DFT results

non-crystalline In-Ga oxide of metal composition In:Ga = 3:1, O atom (bonded to 4 In; 2.77 Å from the defect) (the higher in coupling of 2 such) at an O vacancy holding two H (charge +2; as one H on metal and a hydroxyl; the missing O was bonded to 3 In and 1 Ga; nearest metals In at 2.1 Å, Ga at 2.2 Å, In at 2.2 Å, In at 2.5 Å and In at 3.4 Å)
functional: LAK on r2SCAN geometries
remark: such values missed their lab check; a learned potential made the glass
¹⁷O quadrupolar coupling constant C_Q: 2.27 MHz

Ge$_4$SeS$_3$ (space group P-1), $\mathrm{Re_{Ge}}$ defect, ordered alloy, host site 2i (neighbors: 2 × S, 1 × Se, ⟨d⟩ = 2.48 Å)
functional: hybrid DFT (HSE06)
emission bandwidth at 300 K for electron capture by a center of charge 0: 0.26 eV

oxygen vacancy in amorphous In–Sb–O (In:Sb = 5:1), per-site values, averaged
functional: HISS
remark: a learned potential made the glass; not checked against measurements; some of its traps are shallow in r2SCAN, and may ionise in a larger cell; leaves out sites that trap nothing; at some sites another trap is over 1 eV lower
transition level ε(2+/0) measured down from the CBM: -0.07 eV
(+2/0) charge transition level below the conduction band minimum, after any downhill hop in each charge state: -0.28 eV
+2/0 charge transition level below the conduction-band edge, without any site change between charge states: 0.09 eV

H interstitial defect in amorphous SnO$_2$, 156-atom supercell, sample 5
functional: DD-PBE0
remark: a learned potential made the glass; not checked against measurements
(+1/-1) CTL below the CBM (minimum-energy site for each charge, hydridic H only at -1): -1.00 eV
defect level +1/-1 below E$_C$ (positive = below the CBM), with each charge state at its minimum-energy site: -0.35 eV

single In atom on S-deficient freestanding monolayer 1H-MoS$_2$, one S atom removed from the top surface, binding site reached from above the sheet
functional: r2SCAN+rVV10
shortest In–S interatomic distance: 3.27 angstrom

freestanding HfO$_2$ membrane with (100) faces and 6 cation layers, derived from the polar oIII polymorph (Pca2_1), polar axis along c, 2 HCl adsorbed on each surface per 25 Å² cell
functional: r2SCAN+rVV10
remark: not checked against measurements; the bare film is only metastable
ΔE per adsorbed HCl with respect to the clean film (negative when adsorption is favored): -1.552 eV

non-crystalline In–Ga–Zn oxide with [In]:[Ga]:[Zn] = 3:2:1, O atom (bonded to 1 In and 2 Ga; to 2 In and 2 Ga without the defect; 2.42 Å from the defect) at an O vacancy holding two H (charge 0; as two H on metals; the missing O was bonded to 3 In and 1 Ga; nearest metals In at 2.1 Å, Ga at 2.2 Å, In at 2.4 Å, In at 2.4 Å and Ga at 3.7 Å)
functional: DFT (r2SCAN)
remark: such values missed their lab check; a learned potential made the glass; the sign means little, as η is near 1
¹⁷O quadrupolar coupling constant C_Q: -3.39 MHz
quadrupolar asymmetry parameter η$_Q$: 0.98

Zn2SnO4 (P4122) with Cl on 6.25% of the O sites (3.1×10²¹ cm⁻³), periodic array of neutral dopants, site beside 3 Zn and 1 Sn, at the undoped r2SCAN lattice, no spin-orbit coupling
functional: TASK on r2SCAN geometries
remark: not checked against measurements
doping-induced shift of the lowest sublevel of the split valence band edge: -0.316 eV
share of the valence-band-edge spectral weight in the lowest split level: 8 %
energy shift upon doping of the second-lowest component of the split valence band maximum: -0.241 eV
spectral weight (SW) of the second lowest of the levels split from the top of the valence band: 12 %
change on doping of the energy of the third-lowest level split off the valence band edge: -0.170 eV
weight of the third-lowest level split from the VBM: 7 %

pre-reaction complex of the gas-phase protolysis AlH(CH$_3$)$_2$ + CH$_3$CH(CH$_3$)OH → Al(CH$_3$CH(CH$_3$)O)(CH$_3$)$_2$ + H$_2$, S = 0
functional: ωB97X-D3(BJ)
Al-H bond length (bond that breaks during the reaction): 1.61 angstrom
Mayer bond order of the Al–H bond broken in the reaction: 0.94
H-O bond length (bond that breaks during the reaction): 0.97 angstrom
Mayer bond order of the H–O bond broken in the reaction: 0.94
d(Al–O) for the bond formed by the reaction: 1.99 angstrom
Al-O MBO (bond formed on reaction): 0.42

hydrogen-terminated (100) surface of Si$_{0.5}$Ge$_{0.5}$ (2×1 reconstruction, one H per dimer atom), reaction Si-H* + Si2Cl6 → Si-Si(SiCl3)Cl2* + HCl (ligand exchange on a hydrogen-ended surface; SiCl3 = trichlorosilyl), 1.22 nm² surface cell
functional: transition-state theory on HSE06-D3(BJ)//r2SCAN+rVV10
remark: not checked against measurements; one random arrangement of the alloy
decadic logarithm of the rate per available site in 1/s, from the gas phase over the barrier, at 1 Torr and 100 °C: -14.4
decadic logarithm of the rate per available site in 1/s, from the gas phase over the barrier, at 1 Torr and 200 °C: -11.2
decadic logarithm of the rate per available site in 1/s, from the gas phase over the barrier, at 1 Torr and 300 °C: -9.0
decadic logarithm of the rate per available site in 1/s, from the gas phase over the barrier, at 1 Torr and 400 °C: -7.5
log₁₀ of the first-order rate constant for reaction from the adsorbed state, in s⁻¹, at 100 °C: -10.9
log₁₀ of the first-order rate constant for reaction from the adsorbed state, in s⁻¹, at 200 °C: -5.8

α-Al2O3 (space group R-3c), interstitial Pt, net spin 0 μB at charge +2 and 1 μB at charge +1
functional: hybrid DFT (HSE06)
remark: such energies were too low in their lab check
vertical emission energy for radiative capture of an electron by the defect in charge state +2: 2.33 eV
vertical optical ionization energy, electron to the conduction band, initial charge state +1: 6.20 eV
E$_{em}$ for hole capture at q = +1 (vertical, if radiative): 1.92 eV
vertical photoionization energy for hole emission from charge state +2: 5.78 eV

single Ga atom on free-standing ML 1T-ZrS$_2$ with a top-bottom S vacancy pair at the shortest possible separation
functional: HSE06+rVV10 on r2SCAN+rVV10 geometries
remark: the same calculation in r2SCAN+rVV10 missed its lab check; the empty opening is metastable
E$_{sheet}$ + E$_{free}$ atom − E$_{sheet}$+atom at the most stable site: 2.35 eV
ΔE at the most stable site, relative to an adatom on the defect-free sheet: 0.07 eV

SnS-type monolayer of Si$_2$SeTe (Si and Se above, Si and Te below), energy-minimized from a polar starting model
functional: HSE06 on r2SCAN+rVV10 geometries
remark: not checked against measurements; another form is lower than the polar one
VBM w.r.t. upper vacuum, at 0.75 ΓX from Γ: -4.358 eV
conduction band minimum relative to the vacuum above (at 0.17 of the way from Y to S): -3.404 eV

Ga in place of one Ta atom 0.9 Å below the N-terminated ε-TaN(10-11) surface
functional: rev-vdW-DF2
remark: metastable, as a structure with a displaced host atom lies lower
Ga z-coordinate relative to the top atoms of the clean slab (positive towards vacuum): -1.00 angstrom
off-site displacement of Ga: 0.22 angstrom
Ga–N nearest-neighbour distance: 2.00 angstrom
Ga–Ta nearest-neighbour distance: 2.72 angstrom
Bader net atomic charge Q(Ga): 0.96 e
max. host atom displacement: 0.12 angstrom

α-cristobalite SiO$_2$(101) slab with single (Q3) silanols at a coverage of 4.9 nm⁻², O atom (in C4H12NO3Si; bonded to H and O; donating an H bond to O) of the adsorbed product of the step O-SiH2(NEt2)* + O3 → O-SiH(NEt2)(OOOH)* (earlier: SiH2(NEt2)2 binds at O-H and loses NEt2 as HNEt2), adsorbed at an areal density of 0.61/nm²
functional: r2SCAN on r2SCAN+rVV10 geometries
remark: the product may have lower forms; less sure, as electrons probably drifted into a level that the hole pulls down
final-state Bader charge of O, including the core-hole charge: -0.36 e
Bader electron gain ΔN of the adsorbate in response to core ionization (overestimates the transferred charge): 0.11

O vacancy near the HfO$_2$-on-Si(001) interface after F addition to the defect, 2.7 Å into amorphous HfO$_2$ from interface 1, the upper Si(001) face against HfO$_2$
functional: HISS
remark: one site in one model; shallow levels aren't counted; a nearby site is lower; a lower state of another sort isn't counted
most stable charge state over the full Si bandgap: 1 e

Tb-doped tetragonal (P42/nmc) HfO$_2$ with Tb on 6.25% of cation sites and compensating vacancies on 1.56% of O sites, 0 GPa, Hf$_{30}$Tb$_2$O$_{63}$ quasirandom supercell, single configuration
functional: DFT (r2SCAN)
remark: not checked against measurements; the tetragonal cell is distorted, and is tetragonal only on average; the atoms moved further after the cell was relaxed, which leaves some stress
minimum pseudocubic lattice parameter: 5.087 angstrom
intermediate-length cell edge in the pseudocubic setting: 5.095 angstrom
longest pseudocubic lattice constant: 5.188 angstrom

Ge-doped (11-23)[1-100] symmetric tilt GB in hcp Ru, solute swapped for a Ru atom 1.2 Å from the plane of the boundary, one per 0.83 nm² of boundary area
functional: DFT (r2SCAN)
remark: this method missed its lab check
dopant or impurity segregation energy, bulk Ru substitutional site as zero (negative if trapped): -1.00 eV

bilayer of MoSiGeN4 (N-Ge-N-Mo-N-Si-N from the bottom) on MoSi2N4 sliding from AbBcBbA BaAcAaB to AbBcBbA CbBaBbC stacking, sites labeled bottom to top, uppercase for anions and lowercase for cations, strained to the same lattice parameter
functional: r2SCAN+rVV10
remark: not checked against measurements
interlayer binding energy (in AbBcBbA BaAcAaB stacking): 29.21 meV/Å²
sliding barrier (out of AbBcBbA BaAcAaB stacking): 39.91 meV per unit cell
sliding barrier per area (out of AbBcBbA BaAcAaB stacking): 5.422 meV/Å²
sliding barrier (out of AbBcBbA CbBaBbC stacking): 1.26 meV per unit cell
peak interlayer shear stress (out of AbBcBbA BaAcAaB stacking): 1163 MPa

an O vacancy in amorphous In-Ga oxide (In:Ga = 1:1), mean over samples
functional: HISS + transition-state theory with r2SCAN prefactors
remark: a learned potential made the glass; not checked against measurements
log10(D [cm²/s]) (q = +2, T = 100 °C): -23.5

diffusion of the pair of substitutional S and a vacancy on Si sites along the Σ5 (310)[001] symmetric tilt grain boundary in fluorite NiSi2
functional: DFT (PBEsol)
remark: not checked against measurements; a lower path may exist
migration barrier E$_m$, [001] direction: 1.56 eV
migration barrier E$_m$, [1-30] direction: 1.99 eV
lowest-direction migration energy relative to bulk: 0.16 eV
migration barrier in the easiest direction minus the bulk's, plus the segregation energy: -0.78 eV

β-Si$_3$N$_4$(0001) (NH$_2$: 6.0 nm⁻², NH: 6.0 nm⁻²), band of the scissor of NH2 bonded to Si (4 modes per cell) at the reacting site after the step N-H* + HfI4 → N-HfI3* + HI, cell area 1.5 nm²
functional: DFT (PBEsol)
remark: such values missed their lab check in r2SCAN+rVV10; the product may have lower forms
intensity-weighted band center in the harmonic approximation: 1484 1/cm

ZnInGaO4 (space group R3m), Ce on In's site, ordered model, charge +1, no free-carrier scattering, 1e20 defects/cm³, averaged over directions
functional: PBEsol (partly with r2SCAN force constants) + T-matrix and Boltzmann transport
remark: the same calculation in r2SCAN missed its lab check on dopants that give free carriers; the defect's scattering is probably a little low; the real, disordered material conducts heat much less well; probably a little high, from the phonon mesh
reduction in lattice thermal conductivity at 300 K: 7.3 %
increase in inverse thermal conductivity at 300 K: 3.5 m K/kW

the reaction Ti(N(CH3)2)3(Cp)* → Ti(N(CH3)2)2(Cp)* + N(CH3)2* on Si-terminated C54-TiSi2(111) precovered with 2.8 (Cp) per nm², 1.82 nm² cell
functional: RPBE//rev-vdW-DF2
remark: the reactant is unbound in this method, so this means little
forward activation barrier from the adsorbed reactant: 2.16 eV